Crystal	Space group	Case	Method	Remark	Volume per atom [A^3/atom]
TaFe₂	Fd3̄m	-	r²SCAN	doubtful	13.4
Ga2AlSbAs2	Cm	-1% biaxial strain in the (001) plane	r²SCAN	-	24.4